Computed values

| Compound | System | Theory | Remark | Result |
|---|---|---|---|---|
| chlorinated α-Al2O3(0001), with 5.1 terminal Cl and 5.1 bridging OH per nm² | etch step *AlCl + *OH + HCl(g) → *AlCl-Cl + H2O(g) (HCl turning OH into H2O), 1.37 nm² cell | RPBE//r²SCAN+rVV10 | not checked against measurements; the product is barely a minimum | activation energy of the reverse reaction, measured from the adsorbed products 0.01 eV |
| amorphous In-Ga oxide (In:Ga = 1:5) | Ga atom (neighbours O at 1.86, 1.87 and 1.92 Å; H at 1.53 Å; nearest metal Ga at 2.94 Å; 1.53 Å from the defect) at interstitial H (charge -1; as H on metal; nearest metals Ga at 1.5 Å, Ga at 2.5 Å, In at 2.5 Å, Ga at 3.0 Å and Ga at 3.2 Å) | r²SCAN | not checked against measurements; a learned potential made the glass; usually not the lowest form at this charge; includes a lasting rearrangement of the glass; without the cell's charged background, about 0.2 eV higher per unit of positive charge; with the core hole its sign may differ | initial-state Ga 1s core-level binding energy shift relative to the Ga average in the defect-free film -0.39 eV; initial-state Ga 1s core-level shift (CLS) from the same atom's binding energy in the pristine structure -0.32 eV |
| the gas-phase dissociative electron attachment e⁻ + IO → O⁻ + I | - | PBE0-D3(BJ)//ωB97X-D3(BJ) | not checked against measurements | thermochemical onset at 0 K 0.92 eV |
| gas-phase conversion of WO<sub>2</sub>Cl<sub>2</sub> to WO<sub>2</sub>(SiH<sub>3</sub>)Cl via silylation by SiH<sub>4</sub> with release of HCl | - | transition-state theory with Eckart tunneling on ωB97M-V//ωB97X-D3(BJ) | not checked against measurements | common logarithm of the high-pressure limiting rate coefficient in cm³ molecule⁻¹ s⁻¹ at 100 °C -37.4; common logarithm of the high-pressure limiting rate coefficient in cm³ molecule⁻¹ s⁻¹ at 200 °C -32.1; common logarithm of the high-pressure limiting rate coefficient in cm³ molecule⁻¹ s⁻¹ at 300 °C -28.7; common logarithm of the high-pressure limiting rate coefficient in cm³ molecule⁻¹ s⁻¹ at 400 °C -26.2 |